Formula & System & Functional & Remark & Result \\
\hline
α-gallium(III) oxide & Mo_{Ga}, charge +3, no free-carrier scattering, 1e20 defects/cm³ & PBEsol (partly with r2SCAN force constants) + T-matrix and Boltzmann transport & the same calculation in r2SCAN missed its lab check on dopants that give free carriers; the defect's scattering is probably a little low; the change in the bonds probably reaches beyond the atoms calculated & mean defect-induced phonon scattering rate at 1.5 THz 5.5 ns⁻¹; mean defect-induced phonon scattering rate at 2 THz 26 ns⁻¹; mean defect-induced phonon scattering rate at 3 THz 170 ns⁻¹; mean defect-induced phonon scattering rate at 4 THz 120 ns⁻¹; mean defect-induced phonon scattering rate at 6 THz 140 ns⁻¹; mean defect-induced phonon scattering rate at 8 THz 140 ns⁻¹ \\
biaxially strained (+3.0%) clean Si(001)-(2×1) & reaction PH3(g) → PH2* + H* (dissociative adsorption) at the two atoms of one dimer (bare Si and bare Si), 2.51 nm² cell & transition-state theory on HSE06-D3(BJ)//r2SCAN+rVV10 & r2SCAN+rVV10 missed its lab check on barriers & log k (base 10, s⁻¹) referenced to the adsorbed state, T = 400 °C 7.8; log k (base 10, s⁻¹) referenced to the adsorbed state, T = 600 °C 8.9; log k (base 10, s⁻¹) referenced to the adsorbed state, T = 800 °C 9.6; log k (base 10, s⁻¹) referenced to the adsorbed state, T = 1000 °C 10.1 \\
gaseous Zn(tmeda)(C3F5O2)(Et) (C3F5O2 has SMILES O=C([O-])C(F)(F)C(F)(F)F) & from the crystal with space group P21/c, 4 formula units per primitive cell & rev-vdW-DF2 & - & permanent electric dipole moment (μ) 9.27 D; d_avg(Zn–O) 2.000 Å; d_avg(Zn–C) 1.970 Å; d_avg(Zn–N) 2.225 Å \\
Si-N hydrolysis in Si(OSiH₃)₃-NHSiH₃ (SiON cluster model, aqueous, H₃PO₄-assisted) & 3 further explicit waters, etchant at 1 mol/L, associative path & ωB97M-V/C-PCM//B3LYP-D4 & this method missed its lab check; ωB97M-V's Si-N barriers are far below those from measured etch rates & maximum Gibbs energy rise from the reactants or any minimum to a later transition state at 25 °C 67.8 kJ mol⁻¹; log10 of the per-bond transition state theory rate in s⁻¹ at 25 °C in 1 M etchant 0.9 \\
nitrogen-containing 70° asymmetric GB with boundary planes (10 6̄ 4̄ 1) and (8 6̄ 2̄ 9̄) in hcp ruthenium & lowest arrangement found, 7.94 solute atoms per nm² & GGA-PBEsol & not checked against measurements; the solute changed the boundary's structure; a lower structure may exist & Ē_seg per solute atom from the most stable bulk Ru site, negative if bound -1.80 eV \\
decomposition of surface-bound CH₂CH to surface-bound CH₂ and CH on silicon-terminated C54-TiSi₂(111) & - & rev-vdW-DF2 & not checked against measurements & ΔE_r (each adsorbed species calculated separately) 0.21 eV \\
near-interfacial In DB backed by one O and two As in the HfO₂/InAs(001) heterostructure (In-terminated substrate) & 0.3 Å into the InAs from interface 1, the upper cation-terminated (001) face of InAs against HfO2, total charge 0, reaction: In• + HF → In-F + H & HSE06 & one path at one site in one model; the start was held apart, and is no minimum; the released atom ends up bonded, not free; the path dips below its start; not checked against measurements & forward reaction barrier 0.49 eV; energy of the final state relative to the initial state -0.37 eV \\
CH₂CCHC on Ir(111) with 3.9 preadsorbed O atoms per nm² & 1.03 nm² cell & rev-vdW-DF2 & - & shortest adsorbate-to-substrate C–Ir bond distance 1.98 Å; longest carbon-carbon bond length in the adsorbate 1.46 Å; C–H bond length in the adsorbate 1.10 Å \\
gaseous PCl5 & name: phosphorus pentachloride & PBE0-D3(BJ)//ωB97X-D3(BJ) & not checked against measurements & AIE (cation is a loosely bound fragment complex) 9.14 eV; EA (vertical) 1.63 eV; adiabatic electron affinity 2.90 eV; anion vertical detachment energy 3.89 eV \\
amorphous SiO2 with 4.1 Si-CH3 per nm² & etch step (*O)3Si(CH3) + HF(g) + NH3(g) → (*O)2SiF(CH3) + *OH + NH3(g) (HF breaking the Si-O back bond, with NH3 as the proton's relay), at the Si that starts bonded to O at 1.62, O at 1.64, O at 1.67 and C at 1.85 Å, whose 1.62 Å bond breaks, 1.45 nm² cell & HSE06-D3(BJ)//r2SCAN+rVV10 & one patch of a glass that a learned potential made; one site of one small amorphous model & calculated initial thin-slab band gap including surface states 6.96 eV; slab HOMO energy vs. vacuum before the reaction step -7.94 eV; lowest unoccupied level of the slab relative to the vacuum level before reaction -0.98 eV \\
interstitial-type H defect near the boundary of non-crystalline HfO₂ on non-crystalline InGaZnO₄ & 5.4 Å into the amorphous InGaZnO4 from interface 2, bonded to 1 O at charge +1, bonded to 1 O at charge -1, Fermi level at the VBM of amorphous InGaZnO4, against H2 molecules & r²SCAN & one site in one model; its depth differs with its charge; not checked against measurements & E_form(q = +1) -2.65 eV \\
an isolated pair of neutral Li and Zn atoms & lowest electronic state found, classical scattering by the repulsive part of the potential, by centre-of-mass energy & scalar-relativistic PBE0 & not checked against measurements & momentum-transfer cross section at 100 eV 1.58 Å²; momentum-transfer cross section at 300 eV 0.792 Å²; momentum-transfer cross section at 1000 eV 0.315 Å²; momentum-transfer cross section at 3000 eV 0.122 Å² \\